Simulation summary

TiV4Mn5 in P4/mmm was studied in DFT-r2SCAN, where its net moment equals 0.15 μB per atom.
orthorhombic zinc manganese aluminum sulfide ZnMnAlS4 in Imma, #74 was studied in DFT-r2SCAN, where its states at the Fermi level per eV per atom of its element (Zn 3d) equals 0.009, its states at the Fermi level per eV per atom of its element (Mn 3d) equals 0.51, its states at the Fermi level per eV per atom of its element (Al 3p) equals 0.010 and its states at the Fermi level per eV per atom of its element (S 3p) equals 0.25.
Within DFT-r2SCAN, tetragonal rubidium protactinium neptunium oxide Rb2PaNpO6 in P4/mmm, #123 is found to have an electrons per atom (filled shells, Rb 4p) of 5.9, a band centre from the valence band top (filled shells, Rb 4p) of -10.66 eV, an electrons per atom (filled shells, Pa 6d) of 1.6, a band centre from the valence band top (filled shells, Pa 6d) of -4.66 eV, an electrons per atom (filled shells, Pa 5f) of 1.5 and a band centre from the valence band top (filled shells, Pa 5f) of -3.52 eV.
tetragonal RbPbIBr2 in P4/mbm, #127 was studied in r2SCAN+rVV10 shifted to the HSE06 gap, where its refractive index at 589 nm (across c) equals 2.17 and its refractive index at 589 nm (along c) equals 2.76.
rhombohedral indium tantalum niobium sulfide In2Ta2NbS6 in R32, #155 was studied in DFT-r2SCAN, where its permittivity at 633 nm (ε1) equals 8.7 and its permittivity at 633 nm (ε2) equals 11.
Within DFT-HSE06, monoclinic InWO4Cl in C2/m, #12 is found to have a theoretical least direct gap of 5.61 eV, a theoretical band gap with spin-orbit coupling of 5.58 eV and a theoretical least direct gap with spin-orbit coupling of 5.59 eV.
ZnSc3N2 in P63/mmc was studied in DFT-r2SCAN, where its electrons per atom (filled shells, Zn 3d) equals 10, its band centre from the Fermi level (filled shells, Zn 3d) equals -6.85 eV, its electrons per atom (filled shells, Sc 3d) equals 1.6, its band centre from the Fermi level (filled shells, Sc 3d) equals -2.73 eV, its electrons per atom (filled shells, N 2p) equals 4.3 and its band centre from the Fermi level (filled shells, N 2p) equals -3.91 eV.
Within r2SCAN+SOC, Ba3Be2O5 in P21/c is found to have a r2SCAN gap with the coupling of 4.11 eV.